1. C40 niobium digermanide, (11-21) surface: r²SCAN surface energy σ 1.5 J m-2
2. orthorhombic PrAu2In4 (space group Pnma, #62): r²SCAN theoretical density 10.16 g/cc, decomposition energy ΔE_d (compound minus competing phases) 8 meV/atom, electronic density of states at the Fermi level N(E_F) 0.28 per eV per atom
3. hexagonal Ti10In3Sb3 (space group P-62m, #189), (11-22) surface: r²SCAN surface energy σ 1.5 J m-2
4. orthorhombic AcTaO4 (space group Cmc21, #36): HSE E_f -3.4 eV/atom
5. tetragonal ordered Ge0.5Si0.5O2 (space group I-4, #82): TASK calculated E_g,dir^TASK − E_g,fund^TASK 0.05 eV
6. trigonal LaMg2P2 (space group P-3m1, #164): GGA-PBEsol magnetization M 0.0 μB/atom
7. trigonal K2BaO2 (space group P-3m1, #164): r²SCAN magnetization M 0.0 μB/atom
8. hexagonal ScHf (space group P-6m2, #187): r²SCAN (remark: the magnetic order is undecided) magnetization M 0.1 μB/atom
9. trigonal MnAs2O6 (space group P-31m, #162): r²SCAN+U E_f -1.6 eV/atom
10. Mo5As4 (space group I4/m): Meep, on r²SCAN extinction ratio of the wire grid at 365 nm 39.1 dB, 365 nm transmittance as a wire-grid polarizer 64 %
11. orthorhombic MnCo3 (space group Pmmn, #59): r²SCAN theoretical density 8.27 g/cc, decomposition energy ΔE_d (compound minus competing phases) 181 meV/atom, cohesive energy 4.28 eV/atom, electronic density of states at the Fermi level N(E_F) 0.86 per eV per atom
12. orthorhombic Ca2HfO4 (space group Pbam, #55): r²SCAN0 low-frequency dielectric constant 15